Crystal & Space group & System & Method & Remark & Result \\
\hline
ThTb3C2 & #166 & - & optB86b-vdW & - & volume 22.9 Å³/atom \\
Al2CS & #122 & compare: mixture & DFT-LDA & - & volume in LDA 14.84 Å³ per atom; formation energy in LDA -0.612 eV per atom \\
AlSm4Se2 & #63 & - & r²SCAN+rVV10 & - & volume 28.0 Å³/atom \\
Pr3Ge2Si2 & #71 & - & r2SCAN meta-GGA & 4f moments left out & net moment 0.00 μB/atom \\
perovskite calcium ferrate(IV) & #62 & - & r2SCAN meta-GGA & - & volume 10.5 Å³/atom \\
Y2CuGe4O12 & P-1 & - & HSE06 hybrid DFT & the magnetic order is undecided & largest atomic moment 0.78 μB; magnetisation 0.05 T; lead of parallel spins over the best other order 0.0 meV per magnetic atom \\
K2MoF5 & C2/c & - & r²SCAN+U & - & volume 17.6 Å³/atom \\
NiNbGe & #62 & - & r2SCAN meta-GGA & - & net moment 0.00 μB/atom \\
SbAsSe3 & #62 & - & HSE06 hybrid DFT & - & calculated band gap 0.97 eV \\
Y4TlS3 & #194 & - & the RPA on formation and cohesion (on r²SCAN's orbitals) & - & formation energy by the RPA -1.80 eV per atom; cohesive energy by the RPA 5.24 eV per atom \\
NiVAs & #62 & - & r2SCAN meta-GGA & - & shear modulus 77 GPa; Young's modulus 198 GPa \\
Fe6LiGe5 & #166 & (0001) surface plane & r2SCAN meta-GGA & - & surface energy 1.33 J/m2 \\
CaFe2Si2 & I4/mmm & - & r2SCAN meta-GGA & - & largest atomic moment 2.35 μB; magnetisation 0.00 T; size of the spin polarisation at Fermi level 0.00 %; lead of parallel spins over the best other order -7 meV per magnetic atom \\
V2Se & P4/nmm & - & PBEsol+DMFT at 600 K with a fixed double counting & - & magnetic ions' share of the states at the poorer edge of the gap by DMFT, taken as 0 if there is no gap or a wide band sets it 0.00 % \\
YMn2B6 & Immm & - & r²SCAN with spin-orbit coupling, self-consistent & - & self-consistent anisotropy constant K in r2SCAN 0.19 MJ/m³; self-consistent anisotropy energy per magnetic atom in r2SCAN 0.048 meV \\
C2S7Cl6 & #2 & - & r²SCAN+rVV10 & - & net moment 0.00 μB/atom \\